CsRbH2Br3Cl [C2, No. 5]
functional: PBEsol
bulk elastic modulus: 12 GPa

Ca3Ni7Ge2 [R-3m, No. 166]
functional: MACE-MPA-0 (machine-learned potential)
bulk elastic modulus: 84 GPa

Zn3Hg5Se4Te4 [P1]
functional: Stillinger-Weber (force field)
bulk elastic modulus: 53 GPa

NaSi5Ge [Cmc2_1, No. 36]
functional: MACE-MPA-0 (machine-learned potential)
remark: doubtful: it relaxed to a cell whose proportions differ from the given one's by over 8%
bulk elastic modulus: 62 GPa

CaIn2SnBi2 [Pmc2_1, No. 26]
functional: r2SCAN
bulk elastic modulus: 34 GPa

Cd3SnAt8 [Pm]
functional: rVV10
bulk elastic modulus: 20 GPa

In6Te4Se3S [P1, No. 1]
functional: PET-OMat-S (machine-learned potential)
bulk elastic modulus: 31 GPa

PtPd3P [C2/m]
functional: PET-MAD-S 1.6 (machine-learned potential)
bulk elastic modulus: 162 GPa